Crystal & Symmetry & System & Functional & Remark & net magnetization [Bohr magnetons per atom] \\
\hline
Rh3Pt7 & - & (100) film, about 14 Å thick ({110} on the underlying cubic axes), with Ru for the outermost Pt & r2SCAN & - & 0.6 \\
MnTiHfMg3N6 & #5 & - & HSE12 & - & 0.2 \\
In2Pd4Ti3 & #164 & - & PBEsol & - & 0.1 \\
PtMn3S8 & #166 & 2D form, 2L & LDA & - & 0.7 \\
GdNbO4 (gadolinium niobate) & #13 & (001) surface, 10.6 Å thin film & HSE03 & - & 1.2 \\
NiSr2O3Cl & - & (100)-oriented film, around 8 angstroms thick, outermost nickel swapped out for manganese & optPBE-vdW & - & 0.4 \\
V2ZrTe6 & #12 & - & r2SCAN+D3(BJ) & - & 0.3 \\
AlFeMnMo(110) slab & #216 & 4.1 Å thin film & PBEsol & - & 0.8 \\
RhFeSrAs2(100) slab & #119 & 4.0 Å thin film & HSE06 & - & 0.7 \\
OsO2Cl2 & #139 & 2D form, 2L & rMS-RPBEl & doubtful & 0.0 \\
Co2FeScSb2(010) slab & #31 & 8.2 Å thin film & HISS & - & 1.1 \\
NiCoRu(100) slab & #12 & 15.7 Å thin film & HSE06 & - & 1.5 \\
CrAg2Br6 & #148 & 2D form, 1-layer & r2SCAN+rVV10+SOC & - & 0.2 \\
Hf3MnN & Cmcm & (110) surface, 12.4 Å film & HISS & - & 0.6 \\
FeIrCo4 & Pmmm & - & OFR2 & not the ground state & 1.5 \\
Cu2Ni7(11-20) slab & #162 & 4.3 Å thin film & PBEsol & - & 0.5 \\
CoCuSn2 & P-3m1 & (10-10) surface, 3.4 Å film & r2SCAN & - & 0.4 \\
FeCo4Pd5 & Pmmm & - & r2SCAN & - & 1.3 \\
GaNiFeMn(110) slab & #216 & 8.0 Å thin film & HSE06 & - & 1.8 \\
RhCa2F8(001) slab & #12 & 4.2 Å thin film & vdW-DF2 & - & 0.1 \\
Fe5Pd & P2/m & - & HSE12s & - & 2.8 \\
CuRhIrBa(11-20) slab & #160 & 6.5 Å thin film & r2SCAN & - & 0.2 \\
ScTiAg4 & P4/mmm & (101) surface, 12.8 Å film & HSE06 & - & 0.2 \\
TiMnRhCo & F-43m & - & AM05 & - & 1.2 \\
CoNi2Cu & R-3m & (11-20) surface, 4.9 Å film & BEEF-vdW & - & 0.8 \\
Ruddlesden-Popper Fe2Sr3O6(101) slab & - & 3.7 Å thin film & r2SCAN & not the ground state & 0.9 \\
Cu4NiRh(110) slab & #123 & 5.4 Å thin film & LDA & - & 0.0 \\
InMnF3 & Ama2 & (010) surface, 13.5 Å film & HISS & not the ground state & 1.0 \\
Au4NiCoMg6 & #139 & - & MVS & - & 0.1 \\
Al6OsReU4 & #164 & - & rVV10 & - & 0.8 \\
MoZrTi2Te8 & #10 & - & r2SCAN+rVV10 & not the ground state & 0.2 \\
L21 AlCo2Zr(110) slab & - & 10.6 Å thin film & rVV10 & - & 0.0 \\